Compound; System; Functional; Remark; Result
conversion of adsorbed CH3C(C)CHC(C)CH2 and adsorbed oxygen into adsorbed CH3C(C)CHC(C)CH and adsorbed OH on Ru(0001); -; harmonic transition-state theory on rev-vdW-DF2; this method missed its lab check on barriers; "common logarithm of the rate constant of the forward reaction in s⁻¹ per site, at 200 °C and unit coverages -4.4; common logarithm of the rate constant of the forward reaction in s⁻¹ per site, at 300 °C and unit coverages -1.3; common logarithm of the rate constant of the forward reaction in s⁻¹ per site, at 400 °C and unit coverages 0.9; log10 k_b (s⁻¹ per site, unit coverages) at 300 °C 6.1"
OH-terminated α-quartz SiO2(0001) (9.7 geminal silanols/nm²); "etch step (*O)Si(OH)3 + HCOOH(g) → *OH + Si(OCHO)(OH)3(g) (HCOOH breaking the last Si-O back bond; once the site has reacted with 1 H2O), surface unit cell of 1.44 nm²"; transition-state theory on rev-vdW-DF2//r²SCAN+rVV10; r2SCAN+rVV10 missed its lab check on barriers; "log10 of the reaction rate per free site (s⁻¹) from the gas at 1 Torr and 25 °C -27.8; log10 of the reaction rate per free site (s⁻¹) from the gas at 1 Torr and 250 °C -16.1; log10 of the reaction rate per free site (s⁻¹) from the gas at 1 Torr and 600 °C -9.7; common logarithm of the elementary-step rate constant in s⁻¹ at 25 °C, referenced to the adsorbed state -27.7; common logarithm of the elementary-step rate constant in s⁻¹ at 250 °C, referenced to the adsorbed state -11.1; common logarithm of the elementary-step rate constant in s⁻¹ at 600 °C, referenced to the adsorbed state -2.2"